Calculated properties

With GGA-PBEsol, we obtain for ordered In0.6Al0.4P0.6As0.4 (R3m, rhombohedral) (-3.6% biaxial strain in the (0001) plane, other dimensions held) a mean electron mass of 0.34 m_e.
With r²SCAN, we obtain for RbBrCl2 (R-3m) a mean electron mass of 1.15 m_e.